Calculated properties

the reaction Rh(CH2CHCH2)2* → Rh(CH2CHCH2)* + CH2CHCH2* on Si-terminated MnP-type RhSi(011) (axes b < a < c) was studied in RPBE//rev-vdW-DF2 (remark: this method puts whole depositions too far uphill), where its ΔE_rxn (species adsorbed separately) equals -0.77 eV. Within RPBE on r2SCAN geometries, Ru_i in amorphous Ni60Nb40 (starting positions at the largest voids, after relaxation, mean over sites) (remark: the same calculation in r2SCAN missed its lab check; a learned potential made the glass; single hops understate the barrier to diffusion) is found to have a min Em (single hop) of 1.29 eV. Within ωB97M-V/SMD//B3LYP-D4, the reaction H2O2 + Si(SiH3)3(SiH2OH) → H2O + Si(SiH3)3(OSiH2OH) in aqueous solution (1 M undissociated species in pure water, implicit solvent only) (remark: checked against only a few measurements) is found to have a Gibbs free energy change for the reaction at 25 °C of -498.2 kJ mol⁻¹ and an electronic reaction energy of -514.3 kJ mol⁻¹. Within ωB97M-V/SMD//B3LYP-D4, H3O⁺-promoted hydrolysis of the Si–F bond of Si(OH)2F-F in aqueous acid (3 extra explicit H2O, [etchant] = 1 M, associative pathway) (remark: this method missed its lab check; probably too high, as the hydronium must stay beside the bond) is found to have a Gibbs free energy of association of the separated reactants into the reactant complex at 25 °C of 32.2 kJ mol⁻¹, a ΔG_TS1 relative to the sum of the isolated reactants (Si–O bond making, T = 25 °C) of 58.3 kJ mol⁻¹, a Gibbs free energy of the first intermediate (adduct) relative to the separated reactants at 25 °C of 50.9 kJ mol⁻¹, a Gibbs free energy change from the isolated reactants to the second transition state (involving 2 H transfers) at 25 °C of 90.6 kJ mol⁻¹, a ΔG of the second intermediate vs. separated reactants (adduct, 25 °C) of 60.4 kJ mol⁻¹ and a G_rel of the 3rd TS (Si–F bond scission with H transfer, T = 25 °C, zero at isolated reactants) of 85.9 kJ mol⁻¹. Within PBE0-D3(BJ)/SMD//B3LYP-D4, the aqueous cleavage of the Si-N bond of Si(NH2)F2-NH2 (a cluster model of silicon nitride) by F⁻ (3 further explicit waters, etchant at 1 mol/L, associative path) (remark: this method missed its lab check) is found to have a Gibbs energy of the seventh transition state relative to the separated reactants (Si-N breaks, 25 °C) of 10.0 kJ/mol and a Gibbs energy ΔG of the post-reactive complex relative to the reactants at infinite separation (25 °C) of -54.7 kJ mol⁻¹. an O vacancy with added 2 F near the interface of Al2O3 on Al0.25Ga0.75N(0001) (depth 1.1 Å in a-Al2O3 from interface 2 with the N face (000-1) of Al0.25Ga0.75N) was studied in HISS (remark: one site in one model; the defect moves or rebonds away from this site; not checked against measurements), where its −ΔE for the capture of 2 free F atoms, with q = 0 before and after capture equals 10.81 eV, its binding energy (positive if bound) relative to 2 free F atoms (Fermi level at mid-gap of Al0.25Ga0.75N) equals 10.81 eV and its binding energy (positive if bound) relative to 2 free F atoms (Fermi level at the CBM of Al0.25Ga0.75N) equals 10.71 eV. O2 adsorbed on Ir(111) precovered with 1.9 CH2CHCH2 per nm² (1.03 nm² cell) was studied in rev-vdW-DF2, where its nearest-neighbour O_ads–Ir_surf distance equals 1.98 angstrom and its O–O bond distance in the adsorbate equals 1.44 angstrom. Within dielectric-dependent range-separated hybrid r2SCAN, Te vacancy in freestanding monolayer 2H-MoTe2 (remark: such values missed their lab check) is found to have a donor level (+/0) above Ev of -0.06 eV, a donor level (+/0) below Ec of 1.97 eV, a defect level ε(+1/0) with respect to the vacuum level of -5.46 eV, an acceptor level (0/−) above Ev of 1.32 eV, an acceptor level (0/−) below Ec of 0.58 eV and a defect level ε(0/-1) with respect to the vacuum level of -4.08 eV. the O-site N dopant in a-In2O3 (for EF at the conduction band minimum and ½N2 and ½O2 reservoirs, at the oxygen site formerly bound to indium at 2.07, 2.08 and 2.14 Å) was studied in r2SCAN (remark: a learned potential made the glass; not checked against measurements, and a related check on crystals missed; one site in one model), where its E_form, charge state +1 equals 4.93 eV and its E_form, charge state -1 equals 4.97 eV. Within ωB97M-V//ωB97X-D3(BJ), the gas-phase dissociation AsF2Br⁺ → AsFBr⁺ + F (remark: not checked against measurements) is found to have a dissociation energy D_0 of 2.29 eV. The exchange of a host Al atom with a neighboring Al vacancy in IrAl3 (space group P6_3/mmc) (migration path within the Al 4f sublattice, length 2.76 Å, fractional vector [0.33, 0.67, -0.16]) was studied in LAK + a wind-force scattering model (remark: the same calculation in r2SCAN missed its lab check; the lattice has imaginary phonons in one or more functionals; the scattering model may not suit this case; its sign is often wrong in transition metals), where its electron-wind coefficient K = Z*_wind ρ for current along the jump (negative for a push along the electron flow) equals 184 μΩ-cm. An As–vacancy defect pair (As_N–V_N) in AlN (aluminum nitride) (most stable configuration on the diffusion path) was studied in PBEsol (remark: a rival form or path lies close; not checked against measurements), where its lowest eigenvalue of the elastic dipole tensor in charge state +1, with the Fermi level at the VBM (positive for lattice expansion) equals 16.6 eV, its intermediate principal double-force moment of the defect (elastic dipole, positive = expansive), charge +1, Fermi level at the top of the valence band equals 17.7 eV and its largest principal elastic dipole component, q = +1, Fermi level referenced to and set at the VBM (positive sign for lattice dilation) equals 23.4 eV.